Computed values

strontium copper manganese selenide SrCuMnSe3 (space group P21/m), (0 1 0) facet, 7.8 Å thick film | DFT-r2SCAN | electron work function: 4.51 eV
W-Cr compound W2Cr (space group Cmcm), (0 0 1) facet, 6.5 Å thick film | DFT (LDA) | electron work function: 5.14 eV
Li-Sc-Au-Al compound LiScAuAl (space group F-43m), (1 1 0) facet, 6.8 Å thick film | DFT (LDA) | electron work function: 3.33 eV
nickel tin telluride Ni6SnTe2 (space group I4mm), (1 0 0) facet, 5.6 Å thick film | optB88-vdW | electron work function: 4.76 eV
VTi2Si2Ge (space group Cmmm), (1 0 0) facet, 10.6 Å thick film | DFT-HSE06 | electron work function: 4.08 eV
Mg-Y-Al compound MgYAl (space group P63/mmc), (10-10) facet, 13.1 Å thick film | HSEsol | electron work function: 3.66 eV
Mo-Pt compound MoPt2 (space group Immm), (1 0 0) facet, 8.2 Å thick film | rev-vdW-DF2 | electron work function: 5.18 eV
Sc2PAs (space group P63/mmc), (11-20) facet, 9.4 Å thick film | TASK | electron work function: 3.89 eV
IrGeP (space group Pmn21), (1 1 0) facet, 10.1 Å thick film | r2SCAN+SOC | electron work function: 4.93 eV
Sn2Ti2SSe7 (space group Cm), nanosheet, 2 layers thick | r2SCAN-L | electron work function: 5.87 eV
FePd3 (space group R-3m), (11-20) surface, 6.8 Å film | DFT (LDA) | electron work function: 4.73 eV
Ti3SiC (space group Pnma), (0 0 1) facet, 5.9 Å thick film | N12 | electron work function: 3.69 eV